Computed values

* Ru(tmm)(CO) adsorbed on Ru(0001), tmm: trimethylenemethane: rev-vdW-DF2 shortest bond from adsorbate Ru to surface Ru 2.38 Å, shortest interfacial C–Ru bond, adsorbate C to surface Ru 2.00 Å, C-H bond length of the adsorbed species 1.14 Å, C–C bond length in the adsorbate 1.46 Å, longest ruthenium-carbon bond length in the adsorbate 2.11 Å, C-O bond length of the adsorbed species 1.19 Å